Simulation summary

* 4H-silicon carbide, B–P defect pair (B(C)–P(C)), in its lowest form at each charge: DD-r2SCAN (remark: not checked against measurements) lowest eigenvalue of the elastic dipole tensor in charge state 0 (positive for lattice expansion) 23.6 eV, intermediate principal elastic dipole component, charge 0 (sign convention: positive = expansive) 24.9 eV, P1 in the 0 charge state (elastic dipole principal values ordered P1 ≥ P2 ≥ P3, positive for dilatation of the crystal) 25.1 eV
* amorphous InGaZnO4 generated with a cooling rate of 3 K/ps, O atom (bonded to 1 In, 1 Ga and 2 Zn; 3.31 Å from the defect) at an O vacancy (charge 0; the missing O was bonded to 1 In, 1 Ga and 1 Zn; nearest metals Ga at 1.5 Å, Zn at 1.8 Å, In at 1.8 Å, In at 3.4 Å and Zn at 3.4 Å): LAK on r2SCAN geometries (remark: such values missed their lab check; a learned potential made the glass) nuclear quadrupole coupling constant C_Q of ¹⁷O 2.73 MHz
* TMCS adsorbed on a bare AlN(10-10) surface, coverage 1.08 per nm², intact: HSE06-D3//r2SCAN+rVV10 (remark: not checked against measurements; at best metastable, as a reacted form is lower in r2SCAN+rVV10) E_ads (negative for stable adsorption) -1.24 eV
* amorphous InGaZnO_x (In/Ga/Zn molar ratio 4/2/3), O atom (of a hydroxyl; neighbours Zn at 2.02 Å (which has 4 O), In at 2.29 Å (6 O), Zn at 2.32 Å (5 O); H at 0.970 Å; 0.97 Å from the defect) at interstitial H (charge +1; as a hydroxyl; nearest metals Zn at 2.3 Å, Zn at 2.6 Å, Zn at 2.7 Å, In at 2.8 Å and In at 2.8 Å): LAK ΔSCF on r2SCAN geometries (remark: a learned potential made the glass; without the cell's charged background, about 0.2 eV higher per unit of positive charge) O 1s core-level binding energy shift relative to the O average in the defect-free film 1.93 eV
* silicon (Si), Sn–Si defect pair (Sn(Si)–Si(i)), charge +1, spin 1/2, about Cs symmetry: r2SCAN on HSE06 geometries (remark: this charge is never the stable one) summed spin population Σρ(Si) 0.99 electrons, summed spin population Σρ(Sn) 0.01 electrons
* gas-phase dissociation Ga(CH2tBu)Cl2⁺ → Ga(CH2tBu)Cl⁺ + Cl: ωB97M-V//ωB97X-D3(BJ) (remark: not checked against measurements) ΔE_diss(0 K) 1.44 eV
* bare Ru(0001) surface, C atom (in CH3; bonded to 3 H, and to 3 Ru of the surface) of reacted AlMe2(OiPr) (split into C4H10AlO (on Ru) and CH3 (on Ru)), coverage 0.99 per nm²: r2SCAN+rVV10 (remark: other products may be lower) minimum bond distance r_min(C–H) 1.11 angstrom, longest C–H bond 1.12 angstrom, minimum adsorbate–substrate bond length d(C–Ru) 2.28 angstrom, maximum bond length r_max(C–Ru_surf) 2.30 angstrom, vertical distance above the highest heavy atom of the adsorbate-free surface 1.7 angstrom
* CrBa3N3 (P6_3/m, no. 176), r2SCAN structure: r2SCAN + Boltzmann transport with a constant relaxation time (remark: this method missed its lab check on Hall coefficients for a constant mean free path; the structure isn't fully relaxed; a component's sign depends on the scattering that is assumed; so anisotropic that a polycrystal's value can lie far from the mean; numerically unsure, as it hardly conducts in one direction) weak-field ordinary Hall coefficient at 295 K with the magnetic field along the a axis 13.7 ×10⁻¹⁰ m³/C, low-field ordinary RH (295 K, H ∥ c) 547 ×10⁻¹⁰ m³/C, direction-averaged initial slope dρ_H/dB of the ordinary Hall resistivity at 295 K (negative if electron-like) 191 ×10⁻¹⁰ m³/C
* SiO2 on Si(001) under 1.5% biaxial tension, O atom (bonded to 2 Si at 1.61 to 1.64 Å with an angle of 165°; 1.6 Å from the defect's centre; 0.3 Å into the amorphous SiO2 from the interface) at a Si dangling bond (backed by two Si and one O) (charge 0; spin moment 1 μB; 0.8 Å into the Si from the interface) in a stack: PBEsol ΔSCF on HSE06 geometries (remark: atoms' shifts narrowly missed their lab check; one small model of the interface; the mean of any spin-split line) O 1s BE shift vs. the same atom without the defect -0.05 eV
* formation of the TaCl⁺/O⁻ ion pair in electron collisions with free TaOCl molecules: CCSD(T)//ωB97X-D3(BJ) (remark: not checked against measurements; a ground state's spin is unsure; lacks the spin-orbit correction) Eth (thermochemical, 0 K) 14.02 eV
* pair of neutral Pt and Au atoms in vacuum, lowest electronic state found, relative to the separate atoms: scalar-relativistic Hartree-Fock (remark: not checked against measurements) interatomic potential at 1 Å 346.9 eV, interatomic potential at 1.1 Å 219.9 eV
* otherwise clean Si(001)-2×1 with one Ge atom in the nearest like top site not bonded to the site, reaction SiH2Cl* → SiH2* + Cl* (decomposition of an adsorbed fragment; the group's Cl moves to a surface Si atom that is three or more bonds from its site, and its Si atom bonds to a surface Si atom that is two bonds from its site) at the two atoms of one dimer (Si-SiH2Cl and Si-Cl), 2.36 nm² cell: r2SCAN+rVV10 change in activation barrier due to zero-point energy -0.02 eV